Formula  Case  Functional  Remark  net Bader charge of the reacting Al atom at the TS [e]  net Bader charge of the reacting O atom at the TS [e]
OH-terminated amorphous Al₂O₃ (7.2 OH nm⁻²)  reaction C3H9OSi* + H2 → C3H10OSi + H* at a full inhibitor layer of hexamethyldisilazane (bound by SiMe3(NHSiMe3) + H* → SiC3H9* + SiC3H11N; 2.7 per nm²), 1.11 nm² cell  r2SCAN+rVV10  one patch of a glass that a learned potential made; the slab has a lower form  2.59  -1.54